DFT results

At the r2SCAN+rVV10 level, H₂ precursor or reactant on an unpassivated β-Si₃N₄(0001) surface (coverage 0.67 per nm², reacted: split into H (on N) and H (on Si), 1 H-H bond opened) (remark: the surface is metastable, as it has a lower form) shows a total Bader charge of the atoms originally in the adsorbate of -0.27 e and a vacuum-level change caused by the adsorbate of -0.13 eV.
At the r2SCAN+rVV10 level, XeF₂ adsorbate on θ-TaN(0001) with 100% NH occupancy of the next N layer sites (coverage 1.12 per nm², reacted: split into Xe (unbound) and 2 × HF (with H from the surface, unbound), 2 Xe-F bonds opened) (remark: an idealized termination) shows a total Bader charge of the atoms originally in the adsorbate of -1.53 e and a work function shift upon adsorption of 1.84 eV.